Simulation summary

According to r2SCAN+rVV10//rev-vdW-DF2, the conversion of surface-bound Me-amd and N₂H₄ into surface-bound HMe-amd and NH₂NH on ruthenium (101̄5) (HMe-amd: N,N'-dimethylacetamidine, Me-amd: N,N'-dimethylacetamidinate) (remark: the same calculation in rev-vdW-DF2 missed its lab check) has a ΔE‡ from the separately adsorbed reactants of 1.00 eV.

According to CCSD(T)//ωB97M-V, the gas-phase reaction InI3 + H2O → InI2(OH) + HI (remark: not checked against measurements; the saddle lies below the separated products; the barrier from the reactants' complex may be much higher) has a single-step enthalpy barrier at 298 K from separated reactants of 81.9 kJ/mol.

At the RPBE//rev-vdW-DF2 level, the reaction CCHCHCO* + O* → CCCHCO* + OH* on W(110) (remark: the barrier may be too low, as DFT didn't follow the whole path) shows a ΔE‡ from the separately adsorbed reactants of 2.27 eV.

At the ωB97M-V//r2SCAN+rVV10 level, the reaction Cl* + SiH4 → H* + SiH3Cl on Si₀.₅Ge₀.₅(100)-(2×1):Cl (1 Cl per dimer atom) (1.22 nm² cell) (remark: not checked against measurements; one random arrangement of the alloy) shows a ΔEr for forming the adsorbed products from the non-interacting reactants of -0.39 eV and a reaction energy including product desorption, relative to the separated reactants of -0.27 eV.

At the harmonic transition-state theory on optB88-vdW//rev-vdW-DF2 level, H abstraction from adsorbed cyclo[CCHCHCHCH] giving adsorbed cyclo[CCCHCHCH] and adsorbed H on Ni-terminated δ-Ni₂Si(100) (b < a < c setting) (remark: the same calculation in rev-vdW-DF2 missed its lab check on barriers) shows a log10 k_fwd (s⁻¹) at 200 °C of 6.6, a log10 k_fwd (s⁻¹) at 300 °C of 7.8, a log10 k_fwd (s⁻¹) at 400 °C of 8.7 and a log10 kb (s⁻¹ per site, unit coverages) at 300 °C of 8.4.

At the B3LYP-D4/C-PCM with no outer waters level, the neutral complex [Hf(NH₃)(OH)₄(H₂O)] in water (distorted octahedral, singlet) shows a largest harmonic vibrational wave number ν̃ of 3856 cm^-1.

According to optB88-vdW//r2SCAN+rVV10, the reaction O-H* + Ru(EtCp)2 → O-Ru(EtCp)* + EtCpH (Ru(EtCp)2 = bis(ethylcyclopentadienyl)ruthenium) at a full inhibitor layer of butylphosphonic acid (bound by BuPO3H2 + OH* → PC4H10O3* + H2O; 4.5 per nm²) on hydroxylated ZrO₂(1̄11) in the monoclinic phase, with 4.5 bridging OH/nm² (1.33 nm² cell) (remark: not checked against measurements; from a constrained structure, not a true saddle; the reference layer relaxed to a lower form) has a TS energy relative to separated reactants of 8.87 eV, an activation energy from the adsorbed state of 9.96 eV and an ETS(inhibited) − ETS(uninhibited), each at its best site of 8.34 eV.

At the HSE06 + Boltzmann transport with a constant mean free path level, Li₃Pd [Fm3̄m] (r2SCAN structure) (remark: not checked against measurements) shows a transverse orbital magnetoresistance ratio averaged over three axes for field times mean free path of 100 T nm of 1.5 %, a transverse orbital magnetoresistance ratio averaged over three axes for field times mean free path of 1000 T nm of 23 %, a longitudinal orbital MR (three-axis average, field × mean free path = 100 T nm) of 0.33 % and a longitudinal orbital MR (three-axis average, field × mean free path = 1000 T nm) of 4.6 %.

According to r2SCAN+rVV10, rearranged, initially bare β-Ga₂O₃(010) with 5.1 O/nm² each replaced by 2 Cl (1.37 nm² cell) (remark: a rebuilt layer, which a real surface needn't reach) has a highest occupied energy level in the top half of the slab with respect to vacuum of -8.14 eV and a conduction band edge of the slab's upper half on the absolute (vacuum) scale of -4.40 eV.

According to harmonic transition-state theory on RPBE//rev-vdW-DF2, the surface reaction SiH₂CH₂CHCH₂* → SiHCH₂CHCH₂* + H* on the Si-terminated IrSi(011) surface (axes b < a < c) has a log10 k_fwd (s⁻¹) at 200 °C of 10.4, a log10 k_fwd (s⁻¹) at 300 °C of 10.9, a log10 k_fwd (s⁻¹) at 400 °C of 11.3 and a log10 kb (s⁻¹ per site, unit coverages) at 300 °C of 9.4.

According to r2SCAN+rVV10, one In atom on a free-standing 1H-WSe₂ monolayer with a top-bottom Se vacancy pair at the closest possible separation (remark: not checked against measurements; the saddle is unconfirmed) has a cross-layer diffusion barrier starting at the landing site of 3.19 eV.

At the BEEF-vdW on rescaled rev-vdW-DF2 geometries level, a single oxygen atom substituted into the copper lattice 1.2 Å beneath the (110) face (O relaxes off the site) (remark: the same calculation in rev-vdW-DF2 missed its lab check on pure metals; metastable, as a structure with a displaced host atom lies lower) shows a reaction energy for substituting O for Cu, consuming H₂O(g) and releasing H₂(g) and Cu(s) of 1.13 eV and an impurity segregation energy, E(this site) − E(same site type 3.7 Å deep) of -1.41 eV.

According to r2SCAN+rVV10, a substrate-free alpha-Al₂O₃ film (R3̄c corundum) with (101̄0) orientation and 12 layers of cations (indexed on a 4.8 × 4.8 × 13.0 Å cell, with 3 HF taken up on each face per 62 Å² cell) (remark: not checked against measurements) has a (d_1,2 − d_bulk)/d_bulk for cation planes numbered from the surface (mean over both sides of the slab) of 0.9 %, a (d_2,3 − d_bulk)/d_bulk for cation planes numbered from the surface (mean over both sides of the slab) of 2.4 %, a (d_3,4 − d_bulk)/d_bulk for cation planes numbered from the surface (mean over both sides of the slab) of -0.6 %, a (d_4,5 − d_bulk)/d_bulk for cation planes numbered from the surface (mean over both sides of the slab) of 0.3 %, a (d_5,6 − d_bulk)/d_bulk for cation planes numbered from the surface (mean over both sides of the slab) of -0.1 % and a (d_6,7 − d_bulk)/d_bulk for cation planes numbered from the surface (mean over both sides of the slab) of 0.3 %.

According to r²SCAN, an O atom (bonded to 2 Ga and 1 Zn; 3.98 Å from the defect) at an O vacancy holding one H (charge -1; as H on metal; the missing O was bonded to 2 In and 1 Ga; nearest metals Ga at 1.8 Å, In at 2.2 Å, Zn at 2.7 Å, Ga at 3.0 Å and In at 3.2 Å) in low-density non-crystalline InGaZnO₄ (mass density 4.75 g/cm³) (remark: such values missed their lab check; a learned potential made the glass; it may ionize in a larger cell; metals trap two of the electrons, and in HSE06 such forms are almost never as stable as charge +1) has a nuclear quadrupole coupling constant C_Q of ¹⁷O of 4.73 MHz and an EFG asymmetry parameter η of 0.44.

According to PBE0-D3(BJ)//ωB97X-D3(BJ), the gas-phase ion-pair formation e⁻ + Te(SMe)2 → Te(SMe)⁺ + SMe⁻ + e⁻ (remark: not checked against measurements; a ground state's spin is unsure) has a thermodynamic threshold (T = 0 K) of 8.58 eV.

At the r²SCAN level, an O atom (bonded to 1 Ga and 3 Zn; 2.60 Å from the defect) at an O vacancy holding one H (charge -1; as H on metal; the missing O was bonded to 3 Ga; nearest metals Ga at 1.8 Å, Ga at 1.9 Å, Ga at 2.3 Å, Zn at 3.1 Å and Zn at 3.2 Å) in amorphous Ga-Zn oxide (Ga:Zn = 1:1) (remark: such values missed their lab check; a learned potential made the glass; metals trap two of the electrons, and in HSE06 such forms are almost never as stable as charge +1) shows a nuclear quadrupole coupling constant C_Q of ¹⁷O of 2.86 MHz and an EFG asymmetry parameter η of 0.65.

At the r2SCAN-D4//ωB97X-D3(BJ) level, the gas-phase ion-pair formation e⁻ + BH2(iPr) → BH(iPr)⁺ (rearranged) + H⁻ + e⁻ (remark: not checked against measurements) shows a thermodynamic threshold (T = 0 K) of 10.19 eV.

At the scalar-relativistic LDA level, an isolated pair of neutral Se and Rh atoms (lowest electronic state found, classical scattering by the repulsive part of the potential, by centre-of-mass energy) (remark: not checked against measurements) shows a σm at 100 eV of 4.35 Å², a σm at 300 eV of 2.88 Å², a σm at 1000 eV of 1.58 Å² and a σm at 3000 eV of 0.835 Å².

At the GGA-PBEsol level, the band of the Si-H stretch of SiH bonded to three Si (the higher in wavenumber of 2 such; 3 modes per cell) at the reacting site after the step Si-H* + SiMe3(NMe2) → Si-SiMe3* + HNMe2 on Si(111), with one H on each top Si atom (1.2 nm² cell) (remark: not checked against measurements; the product may have lower forms; rough, from few k-points) shows an IR intensity per cell summed over both in-plane directions of 2.9 km/mol.

According to r2SCAN + spin-orbit coupling + Boltzmann transport with a constant mean free path, Zr5AlPb3 [P63/mcm] (r2SCAN structure) (remark: not checked against measurements) has a transverse orbital magnetoresistance ratio averaged over three axes for field times mean free path of 100 T nm of 4.0 %, a transverse orbital magnetoresistance ratio averaged over three axes for field times mean free path of 1000 T nm of 77 %, a longitudinal orbital MR (three-axis average, field × mean free path = 100 T nm) of 1.4 % and a longitudinal orbital MR (three-axis average, field × mean free path = 1000 T nm) of 23 %.

At the HSE06-D3(BJ)//r2SCAN+rVV10 level, the etch step *Ga + *OH + HF(g) + H2O(g) → *Ga-F + H2O(g) + H2O(g) (HF turning OH into H2O, with H2O as the proton's relay) on GaN(0001) with a mixed termination of 75% Ga–OH and 25% Ga–H₂O (1.05 nm² cell) (remark: not checked against measurements; a barrierless path may exist; a lower path may exist; other bonds change too; the polar slab has an unscreened field; the surface is metastable, as it has a lower form) shows an activation barrier relative to the adsorbed state of 0.54 eV and an effective barrier including desorption, defined as the largest rise from any state to a later state of 1.13 eV.

According to CCSD(T)//PBE0-D3(BJ), the gas-phase reaction Si(NMe2)3(NiPr2) → SiH(NMe2)3 + iPrN=CMe2 (remark: not checked against measurements) has a ΔH(298 K) of reaction of 121.2 kJ/mol.

At the DD-r2SCAN level, a S substitutional on C in 4H-carborundum (on the hexagonal site of C, net spin 0 μB at charge +2 and 1 μB at charge +1) shows a mass-weighted displacement ΔQ between charge states +2 and +1 of 1.38 amu^½ Å and a maximum atomic displacement between charge states +2 and +1 of 0.22 Å.

At the rev-vdW-DF2 level, *Ti(NH)Br₂ → *Ti(NH)Br + *Br on the N/Ti-terminated TiN(100) facet (remark: this method puts whole depositions too far uphill) shows a ΔE_rxn (species adsorbed separately) of 0.89 eV.

According to GGA-PBEsol, the silicon vacancy defect at the (101̄1)-oriented surface of Fe₂P-type Pd₂Si terminated by palladium atoms (ideal cut, lowest-energy termination) (remark: not checked against measurements; a lower form of the defect may exist; the crystal distorts easily, so it may depend on the cell) has an effective formation energy at 300 °C relative to the stoichiometric bulk crystal of 0.52 eV.

At the ωB97M-V//ωB97X-D3(BJ) level, dissociative ionization of gas-phase TiF(NH₃) by electron impact to give Ti(NH₃)⁺ + F + 2e⁻ (remark: not checked against measurements; a ground state's spin is unsure) shows a thermodynamic threshold (T = 0 K) of 11.26 eV.

According to LAK on r2SCAN geometries, an In atom (with a share of the trapped electrons; neighbours O at 2.08, 2.11, 2.21 and 2.42 Å; nearest metal In at 2.91 Å; 3.49 Å from the defect) at interstitial H (charge -1; as a hydroxyl; nearest metals Ga at 2.4 Å, In at 2.4 Å, Zn at 2.6 Å, In at 2.8 Å and In at 3.1 Å) in In-Ga-Zn oxide (amorphous, 10:1:1 metal atomic ratio) (remark: such values missed their lab check, which had only other elements; a learned potential made the glass; metals trap two of the electrons, and in HSE06 such forms are almost never as stable as charge +1; includes a lasting rearrangement of the glass; the sign means little, as η is near 1) has a C_Q(¹¹⁵In) of -122 MHz and an EFG asymmetry parameter η of 0.90.

At the rev-vdW-DF2//r2SCAN+rVV10 level, the reaction O-H* + RuCp2 → O-Ru(C5H5)* + CpH (RuCp2 = bis(cyclopentadienyl)ruthenium) at a full inhibitor layer of (dimethylamino)trimethylsilane (bound by SiMe3(NMe2) + H* → SiC3H9* + C2H7N; 0.7 per nm²) on methylated amorphous SiO₂ with 2.8 × 10¹⁴ Si-CH₃/cm² and 1.4 × 10¹⁴ OH/cm² (SiOCH model) (1.45 nm² cell) (remark: not checked against measurements; one patch of a glass that a learned potential made; the slab may have a lower form) shows a TS energy relative to separated reactants of 1.93 eV, an activation energy from the adsorbed state of 2.48 eV, an ETS(inhibited) − ETS(uninhibited), each at its best site of 0.56 eV, a ΔEr for forming the adsorbed products from the non-interacting reactants of 1.09 eV and a reaction energy including product desorption, relative to the separated reactants of 2.57 eV.

According to transition-state theory on rev-vdW-DF2//r2SCAN+rVV10, H2O adsorbed on a full inhibitor layer of trimethoxy(propyl)silane (bound by Si(nPr)(OMe)3 + H* → SiC5H13O2* + CH4O; 2.5 per nm²) on amorphous HfO₂ film surface with an areal OH density of 6.7/nm² (1.19 nm² cell) (remark: r2SCAN+rVV10 missed its lab check on layers' densities and losses; one patch of a glass that a learned potential made) has an Arrhenius activation energy Ea,des for desorption of the intact molecule, T = 250 °C of 0.44 eV, a log10 of the rate constant for non-dissociative desorption in s⁻¹ at 150 °C of 10.7, a log10 of the rate constant for non-dissociative desorption in s⁻¹ at 250 °C of 11.8, a log10 of the rate constant for non-dissociative desorption in s⁻¹ at 350 °C of 12.4 and a log10 of the rate constant for non-dissociative desorption in s⁻¹ at 450 °C of 12.9.

At the HSE06 on r2SCAN+rVV10 geometries level, antipolar orthorhombic Pbca Hf₀.₅Zr₀.₅O₂ (clamped to the polar phase's (001) plane at 0% biaxial strain, in its own lowest orientation, one quasi-random Hf16Zr16O64 cell) (remark: not checked against measurements) shows an energy referenced to the polar Pca21 film of -9.0 meV per formula unit.

At the ωB97M-V//ωB97X-D3(BJ) level, the gas-phase dissociative ionization e⁻ + ZnEt(NEtMe) → Zn(NEtMe)⁺ + C2H5 + 2 e⁻ (remark: not checked against measurements) shows a thermodynamic threshold (T = 0 K) of 10.20 eV.

At the r2SCAN+rVV10 with PBEsol's Born charges and ε∞ level, Ba-doped SrTiO₃ perovskite (1 Ba replacing Sr per 4 f.u.) ((111) film at 0% biaxial strain, space group Pm, pseudocubic axes a ≤ b ≤ c, single domain at 0 K and fixed strain) (remark: this method missed its lab check; for one orientation of the dopants; the cell is polar, so this may be a frozen ferroelectric's response; omits the quantum motion that keeps real SrTiO3 non-polar) shows an average total (electronic + ionic) dielectric constant of 200, a zero-frequency dielectric constant for E ⊥ film plane of 235, an a-axis static dielectric constant of 266, a static dielectric constant along b of 166 and a c-axis static dielectric constant of 166.